r2SCAN meta-GGA run on LaY₂Ag (P4/mmm) finished: N(EF) = 1.21 per eV per atom
r2SCAN meta-GGA run on VCr₃Al (Cm) finished: N(EF) = 0.63 per eV per atom